Simulation summary

Calculations on S_C with added H near the interface of SiO2 on the 4H polytype of SiC, (11-20) face (2.2 Å into the 4H-SiC from interface 1) with TASK (remark: one site in one model; the same calculation in HSE06 missed its lab check) yield an Et − Ev (+1/-1), 4H-SiC of 2.62 eV.